Simulation summary

| crystal | symmetry | system | theory | remark | result |
|---|---|---|---|---|---|
| tetragonal WGe2 | I4/mmm, No. 139 | - | GGA-PBEsol | - | density of states within about 0.4 eV of the Fermi energy 0.275 states/eV per atom |
| tetragonal Zr2PtGa2 | P4/mbm, No. 127 | substitutional vanadium impurity at the Zr site, 1 in every 12 substituted | r²SCAN | doubtful: it includes the strain energy of another functional's geometry | substitutional energy 1.46 eV |
| rhombohedral IrPd3Al4 | R3, No. 146 | Ga_Al (next to 6 Al, 2 Ir and 5 Pd), 1 in every 16 substituted | r2SCAN+SOC | - | density of states within about 0.4 eV of the Fermi energy 0.366 states/eV per atom |
| ZrMnPt2 | I4/mmm | neutral Pt-on-Zr antisite, 32-atom cell | vdW-DF2 | - | density of states within about 0.4 eV of the Fermi energy 0.724 states/eV per atom; spin polarisation in the vicinity of the Fermi level -44.38 %; net spin magnetization integrated over the cell 28.35 μ_B; largest atomic spin magnetic moment 3.528 μ_B |
| monoclinic Y2Ta2C3(001) | C2/m, No. 12 | film thickness 5.4 Å | HSE | - | calculated bandgap energy 0.00 eV |
| triclinic TiSn3S5Se3 | P1, No. 1 | V_Sn^{×} (site 1 of 3), cell size N_atoms = 24 | r2SCAN+D3(BJ) | doubtful: the average over energy may be far from the value at the Fermi level itself, and can even change the other way | density of states within about 0.4 eV of the Fermi energy 0.257 states/eV per atom |
| orthorhombic Ba3Rh(110) | Cmcm, No. 63 | film thickness 12.2 Å | HSE | doubtful: it includes the strain energy of another functional's geometry | γ_surf 0.44 J m-2 |
| monoclinic PbCd5S3Te3 | Cm, No. 8 | V_Cd^{×} (site 4 of 5), cell size N_atoms = 36 | HSE | - | calculated largest gap near EF 0.967 eV; calculated energy gap between occupied and unoccupied states 0.000 eV |
| Hf2TiSnS4Se4 | C2/m | - | rev-vdW-DF2 | - | formation enthalpy -1.16 eV atom⁻¹ |
| BaZn2Si2O7 | Cmcm | Ge substituting for Si, 1 in 4 | mBJ | - | calculated largest gap near EF 5.494 eV; calculated energy gap between occupied and unoccupied states 5.494 eV |
| tetragonal Cs2PoCl2Br4 | I4/mmm, No. 139 | Te_Po, 1 in every 4 substituted | HSE | - | unit cell dimension a 7.889 angstrom; lattice constant c 11.15 angstrom; mean dopant-site bond length (CN = 6) 2.653 angstrom; lattice volume change on a per-atom basis -0.610 % |
| tetragonal Mn2NiAl3 | P4/mmm, No. 123 | - | SevenNet-0 (machine-learned potential) | - | lowest q = 0 optical phonon frequency ν_opt (minus sign if imaginary) 116.5 cm⁻¹ |